Calculated properties

r²SCAN+rVV10 predicts that the 1L-HfSe₂/Sb(0001) interface has an energy per unit area to separate the interface into unrelaxed slabs of 0.248 J/m2, an interface distance d of 3.396 Å, a work function Φ of the contact of 4.337 eV and a sheet-induced vacuum level shift of 0.614 eV.

r²SCAN+rVV10 with HSE06 band edges predicts that K(110) on SiC(110) (zinc blende structure) has an n-type Schottky barrier of 0.12 eV.

r²SCAN+rVV10 predicts that Fm-3m TaN(100) on P4/mmm MnAl(001) has a work of separation of 2.46 J/m2, a minimum interfacial distance of 2.03 Å and a Φ(film) − Φ(substrate) of -0.84 eV.

DFT-r2SCAN gives the Ge(111)–Pt₃Si interface an interface energy E_int of -0.10 J/m2.

r²SCAN with HSE06 band edges predicts that Nb3Os on 4H-SiC(0001) (remark: this method failed its lab check) has an n-type Schottky barrier of 1.12 eV and a p-type Schottky barrier of 2.02 eV.

r²SCAN+rVV10 with HSE06 band edges predicts that the 2D heterostructure SbI₃/PbFI (remark: this method failed a lab check: barrier for holes) has a valence-band offset (bottom layer minus the top layer) of -0.492 eV.

r²SCAN+rVV10 gives I41md TaAs(001) on I41/amd BaCu2O2(001) (remark: this method failed a lab check: work of separation) a work of separation of 0.96 J/m2.

HSE06+SOC predicts that the Hg₀.₄₃₇₅Zn₀.₅₆₂₅S₀.₁₂₅Se₀.₈₇₅/MgS₁₋ₓSeₓ (x = 0.3125) heterojunction, coherently strained to (001)-oriented Cd₀.₆₂₅Mg₀.₃₇₅S has a conduction-band offset (second layer minus the first layer) of 1.581 eV, a valence-band offset (first layer minus the second layer) of 1.327 eV, a calculated bandgap of the first layer of 1.050 eV and a calculated bandgap of the second layer of 3.958 eV.

r²SCAN+rVV10 predicts that a SrO₂(001)/cubic HfO₂(110) stack has a work of separation of 1.43 J/m2, a minimum interfacial distance of 2.19 Å and an interfacial dipole of -0.35 eV.

r²SCAN+rVV10 with dielectric-dependent hybrid r²SCAN band edges gives CuInTe₂(001) deposited on cubic CdSe(100), coincidence cell 2 (remark: not checked against measurements) a valence-band offset (film minus the substrate) of 1.43 eV and a conduction-band offset (film minus the substrate) of 0.46 eV.

a dielectric-dependent hybrid+SOC gives K0.5Na0.5Ta0.75Nb0.25O3/LaAl0.75Sc0.25O3 on K0.5Na0.5Ta0.75Nb0.25O3(001) (remark: this method failed a lab check: barrier for electrons) a conduction-band offset (second layer minus the first layer) of 2.534 eV.

r²SCAN+rVV10 gives a Fe(100)/Pd(100) stack a work of separation of 5.54 J/m2, a minimum interfacial distance of 2.59 Å and a Φ(film) − Φ(substrate) of -1.20 eV.